Calculations on Hf on Al's site in InAl7N8 (Cm) (an ordered alloy, on the 4b site with 4 N neighbours at a mean 1.89 Å) with r2SCAN with HSE06 band edges (remark: a lower state may be missing; a further charge may be stable; this method missed its lab check) yield a highest stable charge of 1 e and a lowest stable charge of 0.00 e.

With harmonic transition-state theory on r2SCAN+rVV10//rev-vdW-DF2, we obtain for the reaction Cu(acac)2* → Cu(CH3C(O)CHC(CH2)O)(acac)* + H* on Al-terminated θ-CuAl2(001) (acac: acetylacetonate) (remark: the same calculation in rev-vdW-DF2 missed its lab check on barriers; the surface itself rearranges; a bond is so stretched that an adsorbate may be little more than its pieces; it probably has a faster way to split) a log10 of the backward rate constant in s⁻¹ (300 °C, per site at unit coverages) of 0.0.

With B2GP-PLYP-D3(BJ)//ωB97X-D3(BJ), we obtain for the dissociative attachment process e + TiH$_{2}$F → H⁻ + TiHF in the gas phase (remark: not checked against measurements) a thermochemical threshold energy at 0 K of 2.10 eV.

With LC-ωPBE-D3(BJ)/SMD//B3LYP-D4, we obtain for the H$_{3}$O⁺-assisted cleavage of the Si–N bond of Si(NH$_{2}$)$_{2}$(OH)-NHSiH$_{3}$ (a Si3N4 model cluster) by H$_{3}$PO$_{4}$ in water (microsolvated by 3 additional H2O, c(preassociated etchant) = 1 mol/L, associative path) (remark: this method missed its lab check; no saddle was found, so a constrained structure stands in for it) a Gibbs energy of the fourth transition state relative to the separated reactants (Si-N breaks, 25 °C) of -50.8 kJ/mol.

Calculations on the Mo + La system (two neutral atoms in free space) (vs. E$_{cm}$, classical scattering on the repulsive part of V(r), lowest state found) with scalar-relativistic ωB97M-V (remark: not checked against measurements) yield a momentum-transfer cross section (at 100 eV) of 5.20 Å², a momentum-transfer cross section (at 300 eV) of 3.46 Å², a momentum-transfer cross section (at 1000 eV) of 1.95 Å² and a momentum-transfer cross section (at 3000 eV) of 1.06 Å².

Calculations on L12 Al3Lu(111) with 8.3 O atoms per nm², deposited at random and annealed (sample-averaged (N = 2), 120 Å² surface area per cell) with LAK + Boltzmann transport (remark: the same calculation in r2SCAN missed its lab check on pure metals) yield a diffuseness 1 - p of electron scattering (share of drift momentum lost, 0 if specular) of 0.841 and an added resistivity times thickness per surface of a thick film of 18.58 μΩ cm nm.

With RPBE//r2SCAN+rVV10, we obtain for the reaction benzaldehyde → C7H5O* + H* (by C-H scission) on clean Mo(110) (cell footprint 1.12 nm²) (remark: r2SCAN+rVV10 missed its lab check on barriers) an activation barrier (from the adsorbed state) of 0.73 eV and a transition-state energy (relative to the separated reactants) of -1.40 eV.

With CCSD(T)//ωB97X-D3(BJ), we obtain for the gas-phase dissociative electron attachment e⁻ + YO(OH) → YO + OH⁻ (remark: not checked against measurements) a thermochemical threshold energy at 0 K of 2.78 eV.